Nb₂Si₃C₅ in P3m1 by HSE → softest optical mode frequency at q = 0 (negative if unstable) 43.39 cm-1
InGa6P5As2 in R3m, -1.5% uniaxial strain along [11-20] by HSE → V/N 22 Å3/atom
ZnHg₂TeSSe in P2₁ by GGA-PBEsol → V/N 27 Å3/atom
rubidium hydrogen selenide in P2₁/m by GGA-PBEsol → V/N 28 Å3/atom
ordered Hf₀.₇₅Zr₀.₂₅B in Cm by r2SCAN+SOC (remark: doubtful: it includes the strain energy of another functional's geometry) → formation energy -0.8 eV/atom
K₄H₂ClBr in P2/m, -3% isotropic strain within the (001) plane by PBEsol+D3 → softest optical mode frequency at q = 0 (negative if unstable) 52.35 cm-1
Li₂NaInCl₆ in R3 by r²SCAN (remark: without LO-TO splitting) → maximum zone-center phonon frequency (no LO-TO splitting) 285 cm-1
anatase (titania), +0.8% isotropic strain within the (001) plane by GGA-PBEsol → theoretical Eg (direct) 2.368 eV [expt.: unstrained TiO2 (anatase, I41/amd): smallest direct gap = 3.5 eV]
YAgCuSi₂ in I4̄m2 by HSE (remark: without LO-TO splitting) → maximum zone-center phonon frequency (no LO-TO splitting) 478 cm-1
IrRhZn₄Si₂ in P6̄m2 by mBEEF → formation energy -0.4 eV/atom
ReRh₂ in Cmcm, +1% isotropic strain within the (010) plane by r²SCAN → softest optical mode frequency at q = 0 (negative if unstable) 101.1 cm-1
CSi7 in R3 by GGA-PBEsol → Poisson's ratio (Hill) 0.196, theoretical Vickers hardness (Hv, empirical model) 6.251 GPa, speed of sound (longitudinal, polycrystalline) 6.137 km s⁻¹, transverse elastic wave velocity in the polycrystal 3.772 km s⁻¹, θD from the mean sound velocity 503.9 K
Cu₄AgIn in Cmmm by r²SCAN → V/N 14 Å3/atom
LuGeBi in Cmcm, cell parameters taken from YGeBi by PBEsol+SOC → theoretical band gap Eg 0.0 eV
ordered MgSe₀.₆Te₀.₄ in R3m by GGA-PBEsol → V/N 29 Å3/atom
Hg₄MgS₄Se in R3m by HSE → theoretical band gap Eg 0.7 eV
Ir₄SbAs₃Se₄ in R3 by GGA-PBEsol → mean electronic dielectric constant ε∞ 17.62, directionally averaged long-wavelength refractive index 4.197
hawleyite (cadmium(II) sulfide) by PBE0 → theoretical Eg (direct) 2.702 eV [expt.: band gap = 2.42 eV (sphalerite, 298 K)]
Li₂PbGeCl₆ in R3 by r²SCAN → V/N 25 Å3/atom
zinc cyanamide in R3̄m by vdW-DF3-opt1 → conduction-band effective mass 0.67 mₑ
TaMoPt₂ in Cmmm by PET-OMAD-S (machine-learned potential) → formation energy -0.5 eV/atom
Y₆AlCr₂N₃ in C2/m by GGA-PBEsol (remark: not the ground state) → electronic DOS in a window of about ±0.4 eV centered on the Fermi energy 0.658 states/eV per atom, DOS spin polarization near EF 4.00 %, arithmetic mean of the Voigt and Reuss shear moduli 45.58 GPa, Young's modulus (Voigt–Reuss–Hill average) 113.6 GPa, highest phonon frequency at q = 0 for the cell used in the calculation 428.2 cm-1, largest single-site spin moment (m_max) 3.928 μ_B
HgZn₄SeTe₄ in Cm by r²SCAN (remark: without LO-TO splitting) → maximum zone-center phonon frequency (no LO-TO splitting) 205 cm-1
TaTi₂CN₂ in Cm by HSE → net spin moment 0.4 μB/atom
Cu₂HfS₃ in C2/m by PET-OMAD-S (machine-learned potential) → V/N 18 Å3/atom
CaThBr₆ in C2/m by r2SCAN+D3(BJ) → mean Br–neighbor distance (2 nearest neighbors) 2.866 Å
MgHg₂Zn₂Te₅ in Imm2 by r²SCAN → theoretical band gap Eg 0.7 eV
Y₃Sc₂In₂N₇ in R3̄m by r2SCAN+D3(BJ)-ATM → V/N 13 Å3/atom
Li₂SiSe₃ in Imm2 by SG4 → conduction-band effective mass 0.39 mₑ
ordered Mg₀.₅Cd₀.₅Se in I4̄2d by GGA-PBEsol → softest optical mode frequency at q = 0 (negative if unstable) 49.03 cm-1, lattice thermal conductivity at 300 K, averaged over x, y and z 5.086 W/(m K), phonon thermal conductivity perpendicular to the c-axis at 300 K 4.965 W/(m K), lattice thermal conductivity parallel to c (300 K) 5.329 W/(m K), isotopically pure lattice thermal conductivity κ_pure at 300 K, averaged over x, y and z 5.197 W/(m K)
LuInSe2 in R3m by DSH+SOC → theoretical Eg (direct) 2.334 eV
SrThI₆ in R3̄ by r2SCAN0 → V/N 47 Å3/atom